DFT results

r2SCAN predicts that Li2Mn5Al5 [P4/mmm] has a largest atomic moment of 3.57 μB, a magnetisation of 0.25 T and a size of the spin polarisation at Fermi level of 16 %.
r2SCAN predicts that iron mononitride [P4₂/mmc] has a largest atomic moment of 2.64 μB, a magnetisation of 0.00 T, a size of the spin polarisation at Fermi level of 0.0 % and a lead of parallel spins over the best other order of -17 meV per magnetic atom.
r2SCAN gives CsCo₂S₃ [Cmcm] a largest atomic moment of 2.14 μB, a magnetisation of 0.00 T, a size of the spin polarisation at Fermi level of 0.0 % and a lead of parallel spins over the best other order of -102 meV per magnetic atom.
r2SCAN predicts that Ba₅PdGaPb [Fmmm] has a largest atomic moment of 0.04 μB.